Computed values

Compound  Case  Method  Remark  E_TS relative to neutral DB + HCl(g) [eV]
SiO2 on strained Si0.5Ge0.5(001), lattice-matched in-plane to Si  Si dangling bond (backed by two Si and one Ge, a model of the Pb1 centre) near the interface, 1.0 Å into the Si0.5Ge0.5 from interface 1, total charge 0, reaction: Si• + HCl → Si-Cl + H  r2SCAN+rVV10  one path at one site in one model; a route with other bond changes is lower; not checked against measurements  1.30